{"formula": "Al2Li", "sg": "Fm-3m, No. 225", "xc": "vdW-DF", "average DOS within approximately ±0.2 eV of the Fermi level [states/eV per atom]": 0.418, "avg. Fermi velocity vF [10⁵ m/s]": 10.59}
{"formula": "RuNi2Si3", "sg": "P4/mmm", "case": "on the lattice of RuNi2Ga3", "xc": "HSE06", "average DOS within approximately ±0.2 eV of the Fermi level [states/eV per atom]": 0.198}
{"formula": "HfNbAsP", "sg": "P-6m2", "xc": "rVV10", "average DOS within approximately ±0.2 eV of the Fermi level [states/eV per atom]": 0.452}
{"formula": "Au2PtHf", "sg": "P4/mmm, No. 123", "xc": "HSE06", "average DOS within approximately ±0.2 eV of the Fermi level [states/eV per atom]": 0.681, "avg. Fermi velocity vF [10⁵ m/s]": 4.155, "arithmetic mean of the Voigt and Reuss shear moduli [GPa]": 5.79, "polycrystalline Young's modulus (Hill) [GPa]": 17.19, "elastic modulus C11 [GPa]": 197.5, "elastic modulus C12 [GPa]": 188.3}
{"formula": "WNb", "sg": "Cmme, No. 67", "xc": "LDA", "average DOS within approximately ±0.2 eV of the Fermi level [states/eV per atom]": 0.601, "avg. Fermi velocity vF [10⁵ m/s]": 6.552}
{"formula": "Bi2YLa", "sg": "R-3m, No. 166", "case": "biaxial ε∥ = +1%, (10-10) plane", "xc": "mBEEF", "average DOS within approximately ±0.2 eV of the Fermi level [states/eV per atom]": 0.123}
{"formula": "Zr2TiSSe5", "sg": "Cm", "case": "at 0.5 GPa", "xc": "LDA", "average DOS within approximately ±0.2 eV of the Fermi level [states/eV per atom]": 0.188}
{"formula": "Ag2PdMg4", "sg": "R-3m, No. 166", "xc": "PBEsol", "average DOS within approximately ±0.2 eV of the Fermi level [states/eV per atom]": 0.373, "arithmetic mean of the Voigt and Reuss shear moduli [GPa]": 27.04, "polycrystalline Young's modulus (Hill) [GPa]": 71.21, "elastic modulus C11 [GPa]": 104.7, "elastic modulus C12 [GPa]": 52.86, "elastic modulus C13 [GPa]": 43.11}
{"formula": "IrCr2", "sg": "Cmcm, No. 63", "xc": "PBEsol", "average DOS within approximately ±0.2 eV of the Fermi level [states/eV per atom]": 1.188}
{"formula": "Cu2AgSiS4", "sg": "I-42m, No. 121", "xc": "HSE06", "average DOS within approximately ±0.2 eV of the Fermi level [states/eV per atom]": 0.626}
{"formula": "CoSn2", "sg": "I4/mcm", "xc": "r2SCAN+SOC", "average DOS within approximately ±0.2 eV of the Fermi level [states/eV per atom]": 0.449}
{"formula": "AgCu5", "sg": "P-62m", "case": "on the lattice of AgZn5", "xc": "LDA", "average DOS within approximately ±0.2 eV of the Fermi level [states/eV per atom]": 0.310}
{"formula": "FeCo2Sn4", "sg": "I4/mmm", "xc": "BEEF-vdW", "average DOS within approximately ±0.2 eV of the Fermi level [states/eV per atom]": 0.739, "spin polarization near the Fermi level [%]": -20.91, "maximum local spin moment [μB]": 1.897}
{"formula": "NbZr2C2N", "sg": "I4/mmm, No. 139", "xc": "r2SCAN", "average DOS within approximately ±0.2 eV of the Fermi level [states/eV per atom]": 0.301, "ħω_p (directional average) [eV]": 6.269, "ab-plane unscreened plasma frequency [eV]": 6.079, "Drude plasma frequency for light polarized along c [eV]": 6.635, "mean ρ0 × λ over crystal directions [10⁻¹⁶ Ω m²]": 9.920, "basal-plane ρλ [10⁻¹⁶ Ω m²]": 10.38}
{"formula": "CrTi2", "sg": "Cmcm, No. 63", "case": "[010] axis strained uniaxially by -2.4%", "xc": "TPSS", "average DOS within approximately ±0.2 eV of the Fermi level [states/eV per atom]": 1.324}
{"formula": "ZnHfAl", "sg": "I4mm, No. 107", "case": "using the MgHfZn cell parameters", "xc": "r2SCAN", "average DOS within approximately ±0.2 eV of the Fermi level [states/eV per atom]": 0.516, "avg. Fermi velocity vF [10⁵ m/s]": 5.450, "ħω_p (directional average) [eV]": 4.992, "ab-plane unscreened plasma frequency [eV]": 5.212, "Drude plasma frequency for light polarized along c [eV]": 4.519, "mean ρ0 × λ over crystal directions [10⁻¹⁶ Ω m²]": 12.21}
{"formula": "Ti4PdHg", "sg": "P4/mmm", "case": "on the lattice of Zr4PdHg", "xc": "HSE06", "average DOS within approximately ±0.2 eV of the Fermi level [states/eV per atom]": 0.645}
{"formula": "V2GaC", "sg": "R-3m", "xc": "OFR2", "average DOS within approximately ±0.2 eV of the Fermi level [states/eV per atom]": 0.626, "avg. Fermi velocity vF [10⁵ m/s]": 3.162}
{"formula": "ZrHfSe2Te2", "sg": "P-3m1, No. 164", "xc": "HSE06+D3(BJ)", "average DOS within approximately ±0.2 eV of the Fermi level [states/eV per atom]": 0.191, "arithmetic mean of the Voigt and Reuss shear moduli [GPa]": 30.77, "polycrystalline Young's modulus (Hill) [GPa]": 73.02, "elastic modulus C11 [GPa]": 101.3, "elastic modulus C12 [GPa]": 16.14, "elastic modulus C13 [GPa]": 13.96}
{"formula": "ZnAgHfMg", "sg": "F-43m, No. 216", "xc": "r2SCAN", "average DOS within approximately ±0.2 eV of the Fermi level [states/eV per atom]": 0.375, "avg. Fermi velocity vF [10⁵ m/s]": 6.853, "ħω_p (directional average) [eV]": 5.311, "mean ρ0 × λ over crystal directions [10⁻¹⁶ Ω m²]": 12.72}
{"formula": "AuNiHfTi", "sg": "P4mm, No. 99", "case": "using the TiTaNiAu cell parameters", "xc": "optB88-vdW", "average DOS within approximately ±0.2 eV of the Fermi level [states/eV per atom]": 0.608, "avg. Fermi velocity vF [10⁵ m/s]": 3.504}
{"formula": "In3MgSr", "sg": "I-4m2, No. 119", "xc": "PBEsol", "average DOS within approximately ±0.2 eV of the Fermi level [states/eV per atom]": 0.266, "ħω_p (directional average) [eV]": 4.240, "ab-plane unscreened plasma frequency [eV]": 4.700, "Drude plasma frequency for light polarized along c [eV]": 3.123, "mean ρ0 × λ over crystal directions [10⁻¹⁶ Ω m²]": 23.94, "basal-plane ρλ [10⁻¹⁶ Ω m²]": 19.86}
{"formula": "ZrHfCa2SbP3", "sg": "Pm, No. 6", "case": "biaxial ε∥ = +0.5%, (001) plane", "xc": "PBEsol", "average DOS within approximately ±0.2 eV of the Fermi level [states/eV per atom]": 0.194, "energy relative to the unstrained structure [meV/atom]": 0.407, "mean biaxial stress (tension positive) [GPa]": 0.627}
{"formula": "Ni4W", "sg": "I4/m, No. 87", "case": "[110] axis strained uniaxially by -1.2%", "xc": "r2SCAN", "average DOS within approximately ±0.2 eV of the Fermi level [states/eV per atom]": 0.884, "energy relative to the unstrained structure [meV/atom]": 1.272, "uniaxial stress σ (positive in tension) [GPa]": -2.845}